Computed values

orthorhombic Ca3AsN was studied in r²SCAN, where its E_form equals -1.30 eV/atom.
Within PBE, the (111) facet of BaRh2 (No. 227) (alternate slab termination) is found to have a γ_surf of 0.77 J/m2.
Within LDA (charged gate), H|Ge2Si2|CN at −3% strain with 8×10¹² electrons per cm² is found to have a band gap change due to the Stark effect of 101 meV.
Within PBE-D3, B(CC(F)(F)F)Cl2 (T = 100 °C) is found to have an E_saddle (oxide) of 0.11 eV, a reaction energy (oxide surface) of -0.60 eV and a log₁₀ of the oxide selectivity S_oxide of -4.98.
Within r²SCAN, ThGa3N (No. 129) is found to have a volume per atom of 19.9 Å³ per atom.
Within r²SCAN, α-neodymium metaborate is found to have a calculated density of 4.46 g/cc and an energy relative to competing phases of 11 meV per atom.
Within r²SCAN, Mg3GaP3 (No. 14) is found to have a calculated density of 2.58 g/cc, an energy relative to competing phases of 61 meV per atom and an energy of cohesion of 3.27 eV/atom.
TiOs2Be2 (No. 139) was studied in r²SCAN, where its E_form equals -0.29 eV/atom.
H at an interstitial site in BaCu2S2 (No. 12) was studied in r2SCAN, against HSE06's band edges, where its position of the defect's donor level below E_CBM equals 1.21 eV, its H_i acceptor level above the VBM equals 0.61 eV and its depth of the defect's deepest level from the nearer band edge equals 0.61 eV.
Within r²SCAN, Si2O(PO4)2 (No. 166) is found to have an E_form of -2.51 eV/atom.
Within r2SCAN+rVV10, Th3Sn2O8 (No. 139) is found to have a calculated density of 8.73 g/cc, an energy relative to competing phases of 40 meV per atom and an energy of cohesion of 7.10 eV/atom.
Within r2SCAN+U, CaNiTeO6 (No. 149) is found to have a calculated density of 4.89 g/cc and an energy relative to competing phases of 8 meV per atom.